## Bi2Sb2Te in R-3m
r²SCAN+rVV10, from the Fermi surface results
mean plasma frequency: 8.76 eV

## Rb$_{6}$Ba$_{2}$Pd in P-3m1, No. 164
r²SCAN+rVV10, from the Fermi surface results
mean plasma frequency: 3.20 eV

## GaGe in Cmcm, No. 63
r²SCAN, from the Fermi surface results
mean plasma frequency: 7.42 eV

## KHfSb in P4/nmm
r²SCAN, from the Fermi surface results
mean plasma frequency: 1.60 eV

## MgAlB$_{4}$ in P6/mmm, No. 191
r²SCAN, from the Fermi surface results
mean plasma frequency: 6.26 eV

## Al$_{4}$Si in I4/m, No. 87
r²SCAN, from the Fermi surface results
mean plasma frequency: 11.36 eV

## Y$_{4}$SbTe$_{3}$ in P-3m1, No. 164
r²SCAN, from the Fermi surface results
mean plasma frequency: 2.90 eV

## Mg$_{2}$SbN in P6$_{3}$/mmc, No. 194
r²SCAN, from the Fermi surface results
mean plasma frequency: 6.49 eV

## Al$_{5}$Si$_{3}$ in Imma, No. 74
r²SCAN, from the Fermi surface results
mean plasma frequency: 5.80 eV

## AgAuZn$_{2}$ in P2$_{1}$, No. 4
r²SCAN, from the Fermi surface results
mean plasma frequency: 7.01 eV

## gamma-Cu$_{3}$Sn
r²SCAN, from the Fermi surface results
mean plasma frequency: 7.90 eV

## RuBe$_{2}$Si in P4/mmm, No. 123
PBEsol, from the Fermi surface results
mean plasma frequency: 5.29 eV